Computed values

a free-standing (0001) film of 4 cation layers cut from hexagonal (P-3m1) La2O3 (indexed on a 3.9 × 3.9 × 6.1 Å cell, 2×2 supercell, 1 O per face each replaced by 2 Cl, per 53 Å² cell) was studied in r2SCAN+rVV10 (remark: not checked against measurements; the film left that phase as it relaxed, and what it became depends on the search; the k-mesh can miss a band edge), where its E_vac − E_VBM averaged over both surfaces equals 6.70 eV, its depth of the conduction band minimum below the vacuum level, averaged over both faces equals 2.91 eV and its computed bandgap (counting any surface states) equals 3.80 eV.
Within one-shot HSE06 on r2SCAN+rVV10 orbitals and geometries, a free-standing (100) nanosheet of β-Ga2O3 (C2/m) containing 6 layers of cations (indexed on a 12.2 × 3.0 × 5.8 Å cell, 2×1 cell, bare, doped with 1 Si for Ga and 1 N for O per 35 Å² cell, dopants in the second cation layer) (remark: not checked against measurements; the k-mesh can miss a band edge) is found to have an IE (dopant-side face) of 7.29 eV, an energy from the valence band maximum to the vacuum level at the far face of 7.97 eV, an EA (surface nearest the dopants) of 3.69 eV, a surface electron affinity on the side of the slab furthest from the dopant atoms of 4.37 eV and a computed bandgap (counting any surface states) of 3.60 eV.
a free-standing (-111) slab of monoclinic (P21/c) ZrO2 with 6 cation layers ((2×1) slab cell, clean, 2 Al-for-Zr substitution and 1 V_O per 89 Å² surface unit cell, dopants at the slab centre) was studied in one-shot HSE06 on r2SCAN+rVV10 orbitals and geometries (remark: not checked against measurements; the k-mesh can miss a band edge), where its IP (surface with the higher vacuum level) equals 7.59 eV, its IP (surface with the lower vacuum level) equals 7.53 eV, its electron affinity E_ea of the termination with the higher vacuum energy equals 2.52 eV, its electron affinity of the surface with the lower vacuum level equals 2.46 eV and its computed bandgap (counting any surface states) equals 5.07 eV.
a free-standing (100) slab of tetragonal (P42/nmc) Hf0.5Zr0.5O2 with 8 cation layers (3.6 × 3.6 × 5.2 Å cell setting, Hf/Zr ordered in alternate layers, substitutional NH on 1 O site(s) per 37 Å² of each surface) was studied in one-shot HSE06 on r2SCAN+rVV10 orbitals and geometries (remark: not checked against measurements; it may have no barrier to the lower form; sensitive to the arrangement of H; only metastable; the k-mesh can miss a band edge), where its E_vac − E_VBM averaged over both surfaces equals 6.55 eV, its depth of the conduction band minimum below the vacuum level, averaged over both faces equals 1.40 eV and its computed bandgap (counting any surface states) equals 5.15 eV.
Within r2SCAN+rVV10, a freestanding (110)-oriented rutile TiO2 (P42/mnm) film 6 cation layers thick (dopants in the second cation layer: 1 Si for Ti in a bare 2×1 cell of 38 Å²) (remark: not checked against measurements; the k-mesh can miss a band edge) is found to have an IE (dopant-side face) of 7.60 eV, an energy from the valence band maximum to the vacuum level at the far face of 7.50 eV, an EA (surface nearest the dopants) of 5.37 eV, a surface electron affinity on the side of the slab furthest from the dopant atoms of 5.26 eV and a computed bandgap (counting any surface states) of 2.23 eV.
a polar o-phase (Pca21) HfO2 (010) film with 6 layers of metal ions and vacuum on both sides (polar axis c, 2×1 cell, bare, doped with 2 N for O and 1 O vacancy per 53 Å² cell, dopants in the middle layers) was studied in one-shot HSE06 on r2SCAN+rVV10 orbitals and geometries (remark: not checked against measurements; the doped film is only metastable; the k-mesh can miss a band edge), where its ionization energy of the face with the higher pre-doping vacuum level equals 8.86 eV, its ionisation potential at the surface with the lower vacuum level before doping equals 8.86 eV, its χ at the face whose vacuum level was higher before doping equals 3.73 eV, its EA on the side with the lower vacuum level before dopant incorporation equals 3.72 eV and its computed bandgap (counting any surface states) equals 5.14 eV.
Within one-shot HSE06 on r2SCAN+rVV10 orbitals and geometries, a free-standing (0001) film of 6 cation layers cut from hexagonal (P-3m1) La2O3 (indexed on a 3.9 × 3.9 × 6.1 Å cell, 2×2 cell, bare, 2 Sr for La and 1 O vacancy per 53 Å² cell, dopants in the outermost cation layer) (remark: not checked against measurements; the k-mesh can miss a band edge) is found to have an IE (dopant-side face) of 5.87 eV, an energy from the valence band maximum to the vacuum level at the far face of 6.12 eV, an EA (surface nearest the dopants) of 1.90 eV, a surface electron affinity on the side of the slab furthest from the dopant atoms of 2.15 eV and a computed bandgap (counting any surface states) of 3.97 eV.
a free-standing (101) slab of tetragonal (P42/nmc) HfO2 with 6 cation layers (indexed to 3.6 Å × 3.6 Å × 5.2 Å, 2 H2O adsorbed on either face, 2 La for Hf with 1 O vacancy per 45 Å² of cell area, dopants mid-slab) was studied in r2SCAN+rVV10 (remark: not checked against measurements; the doped film is only metastable; sensitive to the arrangement of H; the k-mesh can miss a band edge), where its ionization energy of the face with the higher pre-doping vacuum level equals 6.37 eV, its ionisation potential at the surface with the lower vacuum level before doping equals 6.93 eV, its χ at the face whose vacuum level was higher before doping equals 2.18 eV, its EA on the side with the lower vacuum level before dopant incorporation equals 2.74 eV and its computed bandgap (counting any surface states) equals 4.19 eV.
a polar o-phase (Pca21) Hf0.5Zr0.5O2 (100) film with 6 layers of metal ions and vacuum on both sides (c-axis polar, Hf and Zr planes alternating, 1×2 supercell, no adsorbates, 1 Ca replacing Hf plus 1 O vacancy per 51 Å² cell, dopants in the mid-film layers) was studied in one-shot HSE06 on r2SCAN+rVV10 orbitals and geometries (remark: not checked against measurements; the doped film is only metastable; the k-mesh can miss a band edge), where its ionization energy of the face with the higher pre-doping vacuum level equals 8.31 eV, its ionisation potential at the surface with the lower vacuum level before doping equals 8.33 eV, its χ at the face whose vacuum level was higher before doping equals 3.00 eV, its EA on the side with the lower vacuum level before dopant incorporation equals 3.02 eV and its computed bandgap (counting any surface states) equals 5.31 eV.
Within one-shot HSE06 on r2SCAN+rVV10 orbitals and geometries, a polar o-phase (Pca21) ZrO2 (100) film with 6 layers of metal ions and vacuum on both sides (clean 1×2 slab, polar direction c, 1 V_O and 2 substitutional Sc on Zr sites per 51 Å² cell, dopants in cation layer 2 (surface = 1)) (remark: not checked against measurements; includes a move of the O vacancy to the surface; the k-mesh can miss a band edge) is found to have an IE (dopant-side face) of 8.45 eV, an energy from the valence band maximum to the vacuum level at the far face of 8.35 eV, an EA (surface nearest the dopants) of 3.22 eV, a surface electron affinity on the side of the slab furthest from the dopant atoms of 3.12 eV and a computed bandgap (counting any surface states) of 5.23 eV.
Within one-shot HSE06 on r2SCAN+rVV10 orbitals and geometries, a polar o-phase (Pca21) Hf0.5Zr0.5O2 (100) film with 6 layers of metal ions and vacuum on both sides (c-axis polar, Hf and Zr planes alternating, 1×2 supercell, no adsorbates, 2 In replacing Hf plus 1 O vacancy per 51 Å² cell, dopants in the mid-film layers) (remark: not checked against measurements; the doped film is only metastable; the k-mesh can miss a band edge) is found to have an ionization energy of the face with the higher pre-doping vacuum level of 8.24 eV, an ionisation potential at the surface with the lower vacuum level before doping of 8.41 eV, a χ at the face whose vacuum level was higher before doping of 3.46 eV, an EA on the side with the lower vacuum level before dopant incorporation of 3.63 eV and a computed bandgap (counting any surface states) of 4.78 eV.
a polar o-phase (Pca21) ZrO2 (010) film with 6 layers of metal ions and vacuum on both sides (polar axis c, 2 by 1 supercell, bare, Ti_Zr doping at 1 per 54 Å² cell, dopants in the subsurface cation layer) was studied in r2SCAN+rVV10 (remark: not checked against measurements; the k-mesh can miss a band edge), where its IE (dopant-side face) equals 7.81 eV, its energy from the valence band maximum to the vacuum level at the far face equals 8.00 eV, its EA (surface nearest the dopants) equals 4.40 eV, its surface electron affinity on the side of the slab furthest from the dopant atoms equals 4.59 eV and its computed bandgap (counting any surface states) equals 3.41 eV.
Within r2SCAN+rVV10, a polar o-phase (Pca21) HfO2 (100) film with 6 layers of metal ions and vacuum on both sides (polar axis along c, 1×2 cell, no passivation, 1 Hf replaced by Nb and 1 O replaced by N per 51 Å² cell, dopants in the first cation layer) (remark: not checked against measurements; the doped film is only metastable; the k-mesh can miss a band edge) is found to have an IE (dopant-side face) of 7.39 eV, an energy from the valence band maximum to the vacuum level at the far face of 7.67 eV, an EA (surface nearest the dopants) of 3.72 eV, a surface electron affinity on the side of the slab furthest from the dopant atoms of 4.00 eV and a computed bandgap (counting any surface states) of 3.68 eV.
a polar o-phase (Pca21) ZrO2 (010) film with 6 layers of metal ions and vacuum on both sides (polarization along c, NH3 adsorbed on both sides, 2 per side per 27 Å² surface cell) was studied in one-shot HSE06 on r2SCAN+rVV10 orbitals and geometries (remark: this method missed its lab check; sensitive to the arrangement of H; the k-mesh can miss a band edge), where its ionization energy (IE) from the bulk VBM to the mean vacuum level of the two faces equals 5.29 eV.
Within r2SCAN+rVV10, a free-standing (101) film of 6 cation layers cut from tetragonal (P42/nmc) ZrO2 (indexed on a 3.6 × 3.6 × 5.2 Å cell, bare, doped with 2 In for Zr and 1 O vacancy per 45 Å² cell, dopants in the middle layers) (remark: not checked against measurements; the doped film is only metastable; the k-mesh can miss a band edge) is found to have an IP (surface with the higher vacuum level) of 7.15 eV, an IP (surface with the lower vacuum level) of 6.83 eV, an electron affinity E_ea of the termination with the higher vacuum energy of 3.14 eV, an electron affinity of the surface with the lower vacuum level of 2.82 eV and a computed bandgap (counting any surface states) of 4.02 eV.
Within r2SCAN+rVV10, a polar o-phase (Pca21) ZrO2 (001) film with 6 layers of metal ions and vacuum on both sides (P ∥ c, 1×2 lateral cell, 2 OH⁻ on the positive end and 2 H⁺ on the negative end, 1 Zr replaced by La and 1 O replaced by F per 53 Å² cell, dopants in cation layer 1 counted from the positive face) (remark: not checked against measurements; sensitive to the arrangement of H; the k-mesh can miss a band edge) is found to have an ionisation potential at the positive polar surface of 6.79 eV, an ionization energy of the negative polar surface of 5.74 eV, a depth of the conduction band minimum below the vacuum level of the positive polar face of 2.75 eV, an EA of the negatively polarized surface of 1.70 eV and a computed bandgap (counting any surface states) of 4.05 eV.
a substrate-free film of 2 cation layers cut parallel to (0001) from a wurtzite-type AlN crystal (P63mc) (2×2 surface unit cell, area 33 Å², 3 F⁻ added to the positively charged face and an equal number of H⁺ to the negatively charged face) was studied in r2SCAN+rVV10 (remark: the same calculation in HSE06 missed its lab check; sensitive to the arrangement of H; the k-mesh can miss a band edge), where its bulk-referenced ionization potential of the positively polarized surface equals 7.54 eV.
a polar o-phase (Pca21) HfO2 (100) film with 6 layers of metal ions and vacuum on both sides (polarization axis c, 1×2 in-plane supercell, no surface passivation, 2 Hf replaced by In plus 1 O vacancy per 51 Å², substitution in the cation layer nearest the surface) was studied in r2SCAN+rVV10 (remark: not checked against measurements; the doped film is only metastable; the k-mesh can miss a band edge), where its IE (dopant-side face) equals 7.53 eV, its energy from the valence band maximum to the vacuum level at the far face equals 7.67 eV, its EA (surface nearest the dopants) equals 4.59 eV, its surface electron affinity on the side of the slab furthest from the dopant atoms equals 4.73 eV and its computed bandgap (counting any surface states) equals 2.94 eV.
a polar o-phase (Pca21) HfO2 (100) film with 6 layers of metal ions and vacuum on both sides (polar axis along c, 1×2 cell, no passivation, 1 Hf replaced by Ta and 1 O replaced by N per 51 Å² cell, dopants in the first cation layer) was studied in r2SCAN+rVV10 (remark: not checked against measurements; the k-mesh can miss a band edge), where its IE (dopant-side face) equals 7.41 eV, its energy from the valence band maximum to the vacuum level at the far face equals 7.67 eV, its EA (surface nearest the dopants) equals 3.57 eV, its surface electron affinity on the side of the slab furthest from the dopant atoms equals 3.83 eV and its computed bandgap (counting any surface states) equals 3.84 eV.
an unsupported (001) nanosheet of 6 cation layers taken from the Pbcn polymorph of TiO2 (isostructural with α-PbO2) (Miller indices referred to a 4.5 × 5.5 × 4.9 Å cell, 2×1 surface cell, 2 HF adsorbed per 50 Å² cell on each surface) was studied in r2SCAN+rVV10 (remark: the same calculation in HSE06 missed its lab check; sensitive to the arrangement of H; the k-mesh can miss a band edge), where its ionization energy (IE) from the bulk VBM to the mean vacuum level of the two faces equals 8.03 eV.
Within HSE06 on r2SCAN+rVV10 geometries, a substrate-free film with 4 layers of cations cut parallel to (-201) from a theta-phase Al2O3 crystal (C2/m) (indices defined for lattice constants 11.8, 2.9, 5.6 Å, nothing adsorbed) (remark: this method missed its lab check; the k-mesh can miss a band edge) is found to have an ionization energy (IE) from the bulk VBM to the mean vacuum level of the two faces of 8.68 eV.
Within one-shot HSE06 on r2SCAN+rVV10 orbitals and geometries, a free-standing Hf0.5Zr0.5O2 slab (parent phase: antipolar orthorhombic Pbca, orientation: (001), cation layers: 6) (indexed with a 10.0 × 5.2 × 5.1 Å unit cell, Hf and Zr alternating plane by plane, unpassivated faces, 1 Sr at Hf sites plus 1 vacant O site per 53 Å² cell, dopants in the outermost cation layer) (remark: not checked against measurements; the k-mesh can miss a band edge) is found to have an IE (dopant-side face) of 7.10 eV, an energy from the valence band maximum to the vacuum level at the far face of 7.79 eV, an EA (surface nearest the dopants) of 2.01 eV, a surface electron affinity on the side of the slab furthest from the dopant atoms of 2.71 eV and a computed bandgap (counting any surface states) of 5.08 eV.
an isolated slab of 6 cation layers cleaved from bulk Fm-3m fluorite CeO2 parallel to (111) (1 Zr (on Ce) per 102 Å² 1×2 cell, clean faces, dopants in the first cation layer) was studied in r2SCAN+rVV10 (remark: not checked against measurements; the k-mesh can miss a band edge), where its IE (dopant-side face) equals 6.48 eV, its energy from the valence band maximum to the vacuum level at the far face equals 6.46 eV, its EA (surface nearest the dopants) equals 4.51 eV, its surface electron affinity on the side of the slab furthest from the dopant atoms equals 4.49 eV and its computed bandgap (counting any surface states) equals 1.97 eV.
a free-standing (001) slab of monoclinic (P21/c) Hf0.5Zr0.5O2 with 6 cation layers (Hf and Zr alternating by plane, 2×1 in-plane cell, bare surfaces, substitutional Gd on Hf (2) and O vacancies (1) per 53 Å² cell, dopants in the middle of the film) was studied in r2SCAN+rVV10 (remark: not checked against measurements; the k-mesh can miss a band edge; 4f levels left out), where its ionization energy of the face with the higher pre-doping vacuum level equals 7.23 eV, its ionisation potential at the surface with the lower vacuum level before doping equals 7.36 eV, its χ at the face whose vacuum level was higher before doping equals 3.94 eV, its EA on the side with the lower vacuum level before dopant incorporation equals 4.07 eV and its computed bandgap (counting any surface states) equals 3.29 eV.